Calculated properties

## In-Ga-O in the amorphous phase (In:Ga at. ratio 2:1), O atom (bonded to 3 In and 1 Ga at 1.94 to 2.51 Å), defect-free, melt-quenched sample 1
r2SCAN with semicore states results
remark: such values missed their lab check; a learned potential made the glass
NQCC C_Q for ¹⁷O: -2.73 MHz

## amorphous 2:1:1 indium-gallium-zinc oxide, O atom (bonded to 1 In and 3 Zn at 1.97 to 2.16 Å), defect-free, melt-quenched sample 5
r2SCAN with semicore states results
remark: such values missed their lab check; a learned potential made the glass
NQCC C_Q for ¹⁷O: 3.04 MHz

## amorphous In-Ga-Zn oxide (In:Ga:Zn = 1:1:2), O atom (bonded to 1 In, 1 Ga and 1 Zn at 1.82 to 2.11 Å), defect-free, quenched sample 5
r2SCAN with semicore states results
remark: such values missed their lab check; a learned potential made the glass
NQCC C_Q for ¹⁷O: 4.50 MHz

## amorphous 1:3:2 indium-gallium-zinc oxide, O atom (bonded to 2 Ga and 1 Zn; 2.55 Å from the defect) at an O vacancy holding one H (charge +1; as H on metal; the missing O was bonded to 2 In, 1 Ga and 1 Zn; nearest metals In at 2.1 Å, In at 2.2 Å, Ga at 2.2 Å, Zn at 2.6 Å and Zn at 3.6 Å)
HSE06 on r2SCAN geometries results
remark: such values missed their lab check; a learned potential made the glass
NQCC C_Q for ¹⁷O: -4.76 MHz

## melt-quenched amorphous InGaZnO4 (quench rate 270 K/ps), O atom (bonded to 2 In and 1 Ga; 3.14 Å from the defect) at an O vacancy (charge 0; the missing O was bonded to 2 In and 2 Zn; nearest metals Zn at 1.5 Å, Zn at 1.9 Å, In at 1.9 Å, In at 2.4 Å and Ga at 3.5 Å)
DFT (r2SCAN) results
remark: such values missed their lab check; a learned potential made the glass
NQCC C_Q for ¹⁷O: 4.63 MHz
quadrupolar asymmetry parameter ηQ: 0.42

## am-Ga2O3, O atom (bonded to 3 Ga; 3.02 Å from the defect) at interstitial H (charge -1; as H on metal; nearest metals Ga at 1.5 Å, Ga at 2.7 Å, Ga at 2.9 Å, Ga at 3.1 Å and Ga at 3.4 Å)
DFT (r2SCAN) results
remark: such values missed their lab check; a learned potential made the glass; usually not the lowest form at this charge
NQCC C_Q for ¹⁷O: 5.11 MHz
quadrupolar asymmetry parameter ηQ: 0.44

## Ga-Zn-O in the amorphous phase (Ga:Zn at. ratio 5:1), O atom (bonded to 2 Ga at 1.77 to 1.79 Å), defect-free, melt-quenched sample 1
HSE06 on r2SCAN geometries results
remark: such values missed their lab check; a learned potential made the glass
NQCC C_Q for ¹⁷O: 5.73 MHz

## In-Zn-O in the amorphous phase (In:Zn at. ratio 1:1), O atom (bonded to 2 In and 1 Zn; 3.02 Å from the defect) at an O vacancy (charge +2; the missing O was bonded to 4 In; nearest metals In at 2.3 Å, In at 2.3 Å, In at 2.3 Å, In at 2.5 Å and In at 3.3 Å)
DFT (r2SCAN) results
remark: such values missed their lab check; a learned potential made the glass; the structure isn't a minimum in HSE06; includes a lasting rearrangement of the glass
NQCC C_Q for ¹⁷O: 5.09 MHz
quadrupolar asymmetry parameter ηQ: 0.30